Simulation summary

r²SCAN+rVV10//rev-vdW-DF2 gives the reaction SiCl3F* → SiCl3* + F* on Co/Si-terminated CoSi(100) (remark: the same calculation in rev-vdW-DF2 missed its lab check; DFT didn't follow the whole path; the slab's lower magnetic state isn't used) an activation barrier from the adsorbed reactant of 0.40 eV and an energy of the transition state relative to the gas-phase reactant of -0.31 eV. RPBE//rev-vdW-DF2 gives the reaction CH3NH2* → CH2NH2* + H* on Ir(111) an activation barrier from the adsorbed reactant of 1.09 eV and an energy of the transition state relative to the gas-phase reactant of 0.34 eV. optB88-vdW//rev-vdW-DF2 gives the TaN(10-11) surface reaction Ta(NH2)F* → Ta(NH)F* + H* (ε phase, N-terminated slab) (remark: the same calculation in rev-vdW-DF2 missed its lab check) an activation barrier from the adsorbed reactant of 0.88 eV. RPBE//rev-vdW-DF2 predicts that the reaction MoO(acac)2* → Mo(acac)2* + O* on Mo(321) (acac: acetylacetonate) has an activation barrier from the adsorbed reactant of 0.28 eV. r²SCAN+rVV10//rev-vdW-DF2 predicts that the decomposition of chemisorbed or physisorbed CHC to surface-bound C2 and H on Al/Rh-terminated RhAl(110) (remark: the same calculation in rev-vdW-DF2 missed its lab check) has an activation barrier from the adsorbed reactant of 1.19 eV. RPBE//rev-vdW-DF2 predicts that breakdown of CoH(PF2)(PF3) already adsorbed on Al/Co-terminated CoAl(110) into CoH(PF3)* and PF2* (remark: may include the slab's own magnetism) has an activation barrier from the adsorbed reactant of 0.63 eV. r²SCAN+rVV10//rev-vdW-DF2 predicts that splitting of chemisorbed CHNH into adsorbed CNH and a hydrogen adatom on Al-terminated RuAl(100) (remark: the same calculation in rev-vdW-DF2 missed its lab check) has an activation barrier from the adsorbed reactant of 1.05 eV. optB88-vdW//rev-vdW-DF2 gives the elementary step SiH2Cl* → SiHCl* + H* on the Ni-terminated (100) surface of δ-Ni2Si (axes b < a < c) (remark: the same calculation in rev-vdW-DF2 missed its lab check) an activation barrier from the adsorbed reactant of 0.33 eV. RPBE//rev-vdW-DF2 gives the reaction Al(CH3CH(CH2)CH3)2F* → Al(CH3CH(CH2)CH3)F* + CH3CH(CH2)CH3* on Al-terminated Al3Ti(110) an activation barrier from the adsorbed reactant of 0.25 eV and an energy of the transition state relative to the gas-phase reactant of 0.05 eV. RPBE//rev-vdW-DF2 gives HCOOH* decomposition to HCOO* + H* over Ru(0001) in the presence of coadsorbed ethylcyclopentadienyl (EtCp) at 1.3 nm⁻² (1.59 nm² cell) an activation barrier from the adsorbed reactant of 0.38 eV and a reverse activation barrier from the separately adsorbed products of 1.10 eV. rev-vdW-DF2 gives the reaction Rh(C2H4)(acac)* → Rh(C2H4)* + acac* on Rh(111) (acac: acetylacetonate) (remark: this method missed its lab check) an activation barrier from the adsorbed reactant of 0.27 eV. optB88-vdW//rev-vdW-DF2 gives MoNCl2* → MoNCl* + Cl* on the Mo/N-terminated β-Mo2N(001) surface (remark: the same calculation in rev-vdW-DF2 missed its lab check) an activation barrier from the adsorbed reactant of 0.39 eV. optB88-vdW//rev-vdW-DF2 gives the reaction Pt(CH3)(CO)* → Pt(CH3)* + CO* on Pt(111) (remark: the same calculation in rev-vdW-DF2 missed its lab check) an activation barrier from the adsorbed reactant of 0.34 eV. rev-vdW-DF2 predicts that the reaction Al(CH3CH(CH2)CH3)* → Al* + CH3CH(CH2)CH3* on Al/Sc-terminated Al3Sc(111) precovered with 13.8 Al per nm² (1.16 nm² cell) (remark: this method missed its lab check on clean surfaces' barriers) has an activation barrier from the adsorbed reactant of 0.84 eV, a reverse activation barrier from the separately adsorbed products of 0.44 eV and an energy of the transition state less that on the clean surface, both relative to the gas of -0.07 eV. optB88-vdW//rev-vdW-DF2 predicts that bond scission in CH3* yielding CH2* + H* on hexagonal MoSi2(10-11) terminated by Si atoms (remark: the same calculation in rev-vdW-DF2 missed its lab check) has an activation barrier from the adsorbed reactant of 0.93 eV. r²SCAN+rVV10//rev-vdW-DF2 gives the loss of one H atom from adsorbed SiH2 to the Cu(111) surface, leaving SiH* and H* (remark: the same calculation in rev-vdW-DF2 missed its lab check) an activation barrier from the adsorbed reactant of 0.24 eV.